Computed values

## NaCl (100)/Cu₃NbS₄ (100)
r²SCAN+rVV10 results
minimum distance across the interface d_min: 2.40 Å

## Au (111)/NdRhO₃ (100)
r²SCAN+rVV10 results
minimum distance across the interface d_min: 2.18 Å
interface dipole (ID): 0.640 eV

## PtCoO₂ (011̄2)/ZnSe (110)
r²SCAN+rVV10 results
minimum distance across the interface d_min: 2.05 Å
interface dipole (ID): 0.144 eV

## Sc₂O₂S (0001)/Si (111)
r²SCAN+rVV10 results
minimum distance across the interface d_min: 1.79 Å